Calculated properties

NaTlP<sub>2</sub>O<sub>7</sub> (No. 2)
functional: r²SCAN
average Bader volume of Na: 8.9 Å³
average Bader volume of Tl: 15.2 Å³
average Bader volume of P: 2.8 Å³
average Bader volume of O: 15.5 Å³

intermetallic SrHg<sub>2</sub> (No. 191)
functional: r²SCAN
average Bader volume of Sr: 20.5 Å³
average Bader volume of Hg: 32.7 Å³

KYP2S7 (P21/c)
functional: r²SCAN
average Bader volume of K: 22.7 Å³
average Bader volume of Y: 14.8 Å³
average Bader volume of P: 10.0 Å³
average Bader volume of S: 30.1 Å³

Pu<sub>3</sub>I<sub>7</sub>Cl (No. 156)
functional: r2SCAN+rVV10
average Bader volume of Pu: 23.4 Å³
average Bader volume of I: 51.2 Å³
average Bader volume of Cl: 33.9 Å³

Fr<sub>2</sub>SeBr<sub>4</sub>Cl<sub>2</sub> (No. 139)
functional: r2SCAN+rVV10
average Bader volume of Fr: 40.3 Å³
average Bader volume of Se: 15.0 Å³
average Bader volume of Br: 36.1 Å³
average Bader volume of Cl: 31.6 Å³

cesium cerium tin selenide (Cs<sub>3</sub>Ce<sub>3</sub>SnSe<sub>8</sub>) (No. 166)
functional: r2SCAN+rVV10
average Bader volume of Cs: 38.7 Å³
average Bader volume of Ce: 21.0 Å³
average Bader volume of Sn: 19.8 Å³
average Bader volume of Se: 38.8 Å³

potassium calcium copper bromide (K<sub>2</sub>CaCuBr<sub>5</sub>) (No. 36)
functional: r2SCAN+rVV10
average Bader volume of K: 21.0 Å³
average Bader volume of Ca: 13.6 Å³
average Bader volume of Cu: 15.8 Å³
average Bader volume of Br: 38.4 Å³

InPS4 (P-1)
functional: r2SCAN+rVV10
average Bader volume of In: 16.0 Å³
average Bader volume of P: 10.3 Å³
average Bader volume of S: 28.2 Å³

C<sub>15</sub>H<sub>12</sub>Br<sub>2</sub>N<sub>2</sub>O<sub>3</sub> (No. 9)
functional: r2SCAN+rVV10
average Bader volume of C: 9.7 Å³
average Bader volume of H: 5.8 Å³
average Bader volume of O: 15.2 Å³
average Bader volume of N: 12.9 Å³
average Bader volume of Br: 35.3 Å³

yttrium nickel boride (YNiB<sub>4</sub>) (No. 65)
functional: r²SCAN
average Bader volume of Y: 12.4 Å³
average Bader volume of Ni: 10.2 Å³
average Bader volume of B: 8.8 Å³

C15 Laves phase GdRu<sub>2</sub>
functional: r²SCAN
average Bader volume of Gd: 16.4 Å³
average Bader volume of Ru: 19.1 Å³

CH<sub>6</sub>BeCl<sub>3</sub>P (No. 7)
functional: r2SCAN+rVV10
average Bader volume of Be: 1.8 Å³
average Bader volume of C: 13.1 Å³
average Bader volume of P: 7.5 Å³
average Bader volume of H: 7.5 Å³
average Bader volume of Cl: 32.2 Å³